1. rhombohedral hafnium oxide (HfO3) (R-3m): PBEsol ΔHf -1.91 eV per atom